First-principles data

1. Sc$_2$Co$_2$Si [C2/c], (010) surface plane, 10.0 Å thin film: MACE-MPA-0 (machine-learned potential) γ$_{surf}$ 1.79 J/m2